Computed values

We ran DFT (r2SCAN) on FeCo6Al5 (P-3m1) (remark: the magnetic order is undecided) and found that its largest atomic magnetic moment is 3.00 μB, its μ_0M_s is 0.00 T, its magnitude of the spin polarisation of the Fermi-level density of states is 0.00 % and its energy gain of the FM state over the most stable alternative spin configuration is -3 meV per magnetic atom.